an O vacancy near the interface of monoclinic HfO2(001) on amorphous SiO2, 2.0 Å into the amorphous SiO2 from interface 1 by r2SCAN (remark: one site in one model; shallow levels aren't counted; a nearby site is lower; a lower state of another sort isn't counted) => stable charge q for EF at the VBM of monoclinic HfO2 2 e, stable q for EF = CBM of monoclinic HfO2 0.00 e